formula; case; theory; effective coordination number of Ge; mean bond length of Ge [Å]; effective coordination number of Zr; mean bond length of Zr [Å]; effective coordination number of O; mean bond length of O [Å]
germanium-doped ZrO2, antipolar orthorhombic phase (Pbca), dopant concentration 6.25% of cation sites; Zr30Ge2O64 SQS supercell, one configuration, matched to the polar phase's (001) plane at +3% biaxial strain, own lowest-energy orientation; r2SCAN+rVV10; 4.8; 1.896; 6.6; 2.165; 3.2; 2.138